Calculated properties

WC predicts that ordered W0.5Mo0.5 in No. 65 (-1.2% isotropic strain within the (001) plane) has a volume of 15.5 Å³/atom.

DFT-r2SCAN predicts that ScAuF4 in No. 166 has a density of 6.539 g/cm³, a mean distance to the nearest neighbour of 2.163 Å, a lattice constant a of 3.722 Å, a lattice constant c of 20.19 Å and a mean distance from the Au site to its 8 nearest neighbours of 2.628 Å.

SCAN gives TiCo2RuSi8 in No. 123 a density of states within about 0.4 eV of the Fermi level of 0.224 states/eV per atom.

DFT-PBEsol gives Ga2In2PAs3 in No. 160 an energy of formation of -0.24 eV/atom.

PBE+D3(BJ) predicts that ZnSn2MgO4 in No. 99 has a calculated band gap of 1.33 eV.

GW (G₀W₀@PBEsol) predicts that KNbO3 (potassium niobium oxide) in No. 38 has a calculated band gap of 3.33 eV.

GFN1-xTB (tight binding) predicts that ordered Sn0.125Si0.875C in No. 156 has a transverse speed of sound in a polycrystal of 5.830 km/s and an elastic Debye temperature of 852.2 K.

DFT (LDA) predicts that SnHf3O8 in No. 115 has an energy of formation of -3.46 eV/atom.

DFT (LDA) gives ScBN2 in P-6m2 a volume of 12.7 Å³/atom.

DFT-HSE06 gives Ru2LaCaO6 in No. 225 a net moment of 0.30 μB/atom.

PET-OMat-S (machine-learned potential) predicts that FeTiLa2O6 in No. 225 has a bulk modulus of 152 GPa.

DFT-PBEsol predicts that Ti3SrBa2O9 in No. 38 has an energy of formation of -3.24 eV/atom.

DFT-PBE gives Si8Ge3C3Sn2 in No. 156 (ε_[0001] = +2%, uniaxial) a lattice constant a of 3.697 Å, a lattice constant c of 25.63 Å, a density of 3.918 g/cm³, a mean distance to the nearest neighbour of 2.206 Å, a shortest distance from C to its first shell of neighbours of 1.890 Å and a longest distance from C to its first shell of neighbours of 2.248 Å.

PET-OMat-S (machine-learned potential) predicts that Ni2Co3Mn3N2 in No. 47 has a shear modulus (Hill average) of 70.78 GPa, a Young's modulus (Hill average) of 178.7 GPa and an energy relative to the P-4m2 order of -8.711 meV/atom.

DFT-r2SCAN gives MoNbTa2P4 in No. 156 (+4.5% isotropic strain within the (0001) plane) a lattice constant a of 3.452 Å, a lattice constant c of 12.72 Å, a density of 8.538 g/cm³, a mean distance to the nearest neighbour of 2.542 Å, a shortest distance from Mo to its first shell of neighbours of 2.509 Å and a longest distance from Mo to its first shell of neighbours of 2.509 Å.

rigid-ion Morse (force field) gives CaSrSn2O6 in P4/mmm a volume of 13.2 Å³/atom.